DFT results

Q: What does r2SCAN+rVV10 give for tetragonal ordered Hg0.5Zn0.5Te (No. 122)?
A: The average self-force constant of Hg is 65 N/m, the average self-force constant of Zn is 84 N/m and the average self-force constant of Te is 115 N/m.

Task: estimate the r2SCAN+rVV10 result for monoclinic Fe2TaTe3 (No. 11).
Answer: average self-force constant of Fe 137 N/m, average self-force constant of Ta 169 N/m and average self-force constant of Te 126 N/m

Q: What does r2SCAN give for YGeF7 (P21/c)?
A: The average self-force constant of Y is 258 N/m, the average self-force constant of Ge is 600 N/m and the average self-force constant of F is 154 N/m.

Q: What does r2SCAN+rVV10 give for monoclinic BaF10Te2 (No. 15)?
A: The average self-force constant of Ba is 90 N/m, the average self-force constant of Te is 490 N/m and the average self-force constant of F is 122 N/m.

Q: What does r2SCAN+U give for trigonal MnO6SnTe (No. 150)?
A: The average self-force constant of Mn is 124 N/m, the average self-force constant of Sn is 402 N/m, the average self-force constant of Te is 746 N/m and the average self-force constant of O is 237 N/m.

Q: What does r2SCAN give for B2 CoZr?
A: The average self-force constant of Zr is 155 N/m and the average self-force constant of Co is 93 N/m.

Q: What does r2SCAN give for YFe4Al8 (I4/mmm)?
A: The average self-force constant of Y is 139 N/m, the average self-force constant of Fe is 166 N/m and the average self-force constant of Al is 129 N/m.

Task: estimate the r2SCAN result for K3ZrIr2O9 (P63/mmc).
Answer: average self-force constant of K 43 N/m, average self-force constant of Zr 221 N/m, average self-force constant of Ir 679 N/m and average self-force constant of O 188 N/m

Q: What does r2SCAN+rVV10 give for SrMgTe2 (Pnma)?
A: The average self-force constant of Sr is 66 N/m, the average self-force constant of Mg is 67 N/m and the average self-force constant of Te is 75 N/m.

Q: What does r2SCAN give for orthorhombic GdO12Y7 (No. 24)?
A: The average self-force constant of Gd is 252 N/m, the average self-force constant of Y is 245 N/m and the average self-force constant of O is 162 N/m.

Task: estimate the r2SCAN result for BaZn2Si2O7 (Cmcm).
Answer: average self-force constant of Ba 91 N/m, average self-force constant of Zn 183 N/m, average self-force constant of Si 740 N/m and average self-force constant of O 301 N/m

Q: What does r2SCAN+U give for monoclinic F5LaNi (No. 15)?
A: The average self-force constant of La is 234 N/m, the average self-force constant of Ni is 231 N/m and the average self-force constant of F is 97 N/m.

Q: What does r2SCAN give for rhombohedral Mg3N2 (No. 167)?
A: The average self-force constant of Mg is 169 N/m and the average self-force constant of N is 199 N/m.

Q: What does r2SCAN+rVV10 give for nevskite (BiSe)?
A: The average self-force constant of Bi is 83 N/m and the average self-force constant of Se is 68 N/m.

Task: estimate the r2SCAN result for rhombohedral CMnN2 (No. 166).
Answer: average self-force constant of Mn 114 N/m, average self-force constant of C 852 N/m and average self-force constant of N 474 N/m

Q: What does r2SCAN give for SnAs2O4 (P21/c)?
A: The average self-force constant of Sn is 137 N/m, the average self-force constant of As is 385 N/m and the average self-force constant of O is 208 N/m.

Task: estimate the r2SCAN result for tetragonal Ba2O5Sc2 (No. 123).
Answer: average self-force constant of Ba 101 N/m, average self-force constant of Sc 283 N/m and average self-force constant of O 140 N/m

Q: What does r2SCAN give for monoclinic Al10Ba3GeO20 (No. 12)?
A: The average self-force constant of Ba is 106 N/m, the average self-force constant of Al is 425 N/m, the average self-force constant of Ge is 487 N/m and the average self-force constant of O is 278 N/m.

Task: estimate the r2SCAN result for rhombohedral Li2O11Ta4 (No. 167).
Answer: average self-force constant of Li 33 N/m, average self-force constant of Ta 500 N/m and average self-force constant of O 244 N/m

Q: What does r2SCAN give for triclinic AsBaF7 (No. 2)?
A: The average self-force constant of Ba is 93 N/m, the average self-force constant of As is 837 N/m and the average self-force constant of F is 170 N/m.

Task: estimate the r2SCAN+rVV10 result for tetragonal ordered CdTe0.25Se0.5S0.25 (No. 121).
Answer: average self-force constant of Cd 87 N/m, average self-force constant of Te 114 N/m, average self-force constant of Se 116 N/m and average self-force constant of S 122 N/m

Q: What does r2SCAN+rVV10 give for monoclinic Mg(ClO3)2·2H2O (No. 14)?
A: The average self-force constant of Mg is 172 N/m, the average self-force constant of H is 274 N/m, the average self-force constant of Cl is 811 N/m and the average self-force constant of O is 360 N/m.

Task: estimate the r2SCAN+U result for RbK2Mn2F7 (I4/mmm).
Answer: average self-force constant of Rb 44 N/m, average self-force constant of K 37 N/m, average self-force constant of Mn 180 N/m and average self-force constant of F 71 N/m

Q: What does r2SCAN give for hexagonal AsCaCu (No. 194)?
A: The average self-force constant of Ca is 69 N/m, the average self-force constant of Cu is 88 N/m and the average self-force constant of As is 125 N/m.

Task: estimate the r2SCAN result for Cu2In2SeS3 (C2).
Answer: average self-force constant of Cu 56 N/m, average self-force constant of In 146 N/m, average self-force constant of Se 132 N/m and average self-force constant of S 139 N/m

Task: estimate the r2SCAN result for D019 GaMn3 (No. 194).
Answer: average self-force constant of Mn 100 N/m and average self-force constant of Ga 109 N/m

Q: What does r2SCAN+rVV10 give for monoclinic C5H4CoNO3P (No. 14)?
A: The average self-force constant of N is 643 N/m, the average self-force constant of H is 232 N/m, the average self-force constant of Co is 220 N/m, the average self-force constant of C is 786 N/m, the average self-force constant of P is 944 N/m and the average self-force constant of O is 340 N/m.

Task: estimate the r2SCAN+U result for inverse spinel Fe2NiO4 (No. 74).
Answer: average self-force constant of Ni 219 N/m, average self-force constant of Fe 273 N/m and average self-force constant of O 206 N/m

Q: What does r2SCAN+rVV10 give for orthorhombic BaBi2CaMg (No. 36)?
A: The average self-force constant of Ba is 49 N/m, the average self-force constant of Ca is 59 N/m, the average self-force constant of Mg is 65 N/m and the average self-force constant of Bi is 74 N/m.

Q: What does r2SCAN give for hexagonal CCaFKO3 (No. 187)?
A: The average self-force constant of K is 46 N/m, the average self-force constant of Ca is 127 N/m, the average self-force constant of C is 922 N/m, the average self-force constant of O is 387 N/m and the average self-force constant of F is 69 N/m.

Task: estimate the r2SCAN result for monoclinic B8O (No. 8).
Answer: average self-force constant of B 397 N/m and average self-force constant of O 474 N/m

Q: What does r2SCAN+U give for monoclinic Ag2CuFeO4 (No. 10)?
A: The average self-force constant of Ag is 144 N/m, the average self-force constant of Cu is 269 N/m, the average self-force constant of Fe is 225 N/m and the average self-force constant of O is 191 N/m.